## Ta3Co3GaSiAs in P212121
r2SCAN results
heat of formation: -0.45 eV per atom